Computed values

We ran DD-r2SCAN + one-dimensional multiphonon theory with HSE06 coupling on a Nᵢ center in β-Ga₂O₃ (space group C2/m, #12) (overall spin moment 1 μB when the defect charge is 0, 0 μB when it is -1, metastable arrangement when it is 0) (remark: the carrier changes its orbital on the way; the host also self-traps holes; from an extrapolated curve; other routes probably dominate; near or past the s-wave limit, so it only shows fast capture; such values missed their lab check badly, and real capture can be far faster) and found that its hole capture cross section by direct multiphonon emission at room temperature for the defect in charge state -1 is 3.6e-19 cm². When C on Si's site next to interstitial H in 4H-SiC (space group P63mc) (on the quasi-cubic site of Si, net spin 1 μB at charge 0 and 0 μB at charge -1) is calculated with r2SCAN + one-dimensional multiphonon theory with HSE06 coupling (remark: other routes probably dominate; depends on where the coupling is taken; such values missed their lab check badly, and real capture can be far faster), the hole capture cross section by direct multiphonon emission at room temperature for the defect in charge state -1 is 2.9e-20 cm². We ran HSE06 + one-dimensional multiphonon theory on interstitial C in monoclinic HfO2 (space group P21/c) (net spin 0 μB at charge 0 and 1 μB at charge -1, in a metastable form at charge 0) (remark: one charge is never the lowest (negative U); depends on where the coupling is taken; such values missed their lab check badly, and real capture can be far faster) and found that its direct non-radiative multiphonon capture cross-section for electrons at room temperature, defect initially in charge state 0 is 3.5e-15 cm², its direct non-radiative multiphonon capture cross-section for electrons at 150 K, defect initially in charge state 0 is 3.4e-15 cm², its direct non-radiative multiphonon capture cross-section for electrons at 450 K, defect initially in charge state 0 is 3.6e-15 cm², its electron trapping coefficient at room temperature via direct multiphonon emission, trap charge state 0 prior to capture is 3.3e-08 cm³/s and its apparent activation energy for thermally activated electron capture, from σn(T) near 300 K, capture at charge 0 is 0.00 eV. When a Cr_Si center in Si-I (net magnetization 2 μB (q = 0), 3 μB (q = -1)) is calculated with HISS + one-dimensional multiphonon theory with HSE06 coupling (remark: may be a broken-symmetry spin state; from an extrapolated curve; such values missed their lab check badly, and real capture can be far faster), the direct non-radiative multiphonon capture cross-section for electrons at room temperature, defect initially in charge state 0 is 8.9e-17 cm². When a V_O center in GaInO₄Zn (space group P2/m, #10) (ordered cation arrangement, at the O site with 3 In and 1 Zn nearest neighbours, mean distance 2.12 Å, net magnetization 1 μB in charge state +1 and 0 μB in charge state 0, metastable structure in charge state 0) is calculated with r2SCAN + one-dimensional multiphonon theory with HSE06 coupling (remark: one charge is never the lowest (negative U); one vibration describes it poorly; from an extrapolated curve; depends on where the coupling is taken; such values missed their lab check badly, and real capture can be far faster), the hole capture cross section by direct multiphonon emission at room temperature for the defect in charge state 0 is 1.5e-18 cm². We ran HISS + one-dimensional multiphonon theory with HSE06 coupling on a Cᵢ center in α-quartz O₂Si (space group P3₂21, #154) (net magnetization 1 μB (q = -1), 0 μB (q = -2)) (remark: the repulsion is overstated; depends on where the coupling is taken; such values missed their lab check badly, and real capture can be far faster) and found that its direct non-radiative multiphonon capture cross-section for electrons at room temperature, defect initially in charge state -1 is 1.5e-20 cm². We ran HSE06 + one-dimensional multiphonon theory on As on Ga's site in zinc-blende GaAs (space group F-43m) (net spin 1 μB at charge +1 and 0 μB at charge 0) (remark: this level is far from its measurements; other routes probably dominate; such values missed their lab check badly, and real capture can be far faster) and found that its direct non-radiative multiphonon capture cross-section for electrons at room temperature, defect initially in charge state +1 is 2e-17 cm², its direct non-radiative multiphonon capture cross-section for electrons at 150 K, defect initially in charge state +1 is 8.8e-19 cm², its direct non-radiative multiphonon capture cross-section for electrons at 450 K, defect initially in charge state +1 is 1.3e-16 cm², its electron trapping coefficient at room temperature via direct multiphonon emission, trap charge state +1 prior to capture is 9.4e-10 cm³/s and its apparent activation energy for thermally activated electron capture, from σn(T) near 300 K, capture at charge +1 is 0.13 eV. When an Oᵢ center in β-N₄Si₃ (space group P6₃/m, #176) (net magnetization 1 μB (q = -1), 0 μB (q = -2)) is calculated with HISS + one-dimensional multiphonon theory with HSE06 coupling (remark: one charge is never the lowest (negative U); the carrier changes its orbital on the way; one vibration describes it poorly; depends on where the coupling is taken; such values missed their lab check badly, and real capture can be far faster), the direct non-radiative multiphonon capture cross-section for electrons at room temperature, defect initially in charge state -1 is 3.1e-24 cm².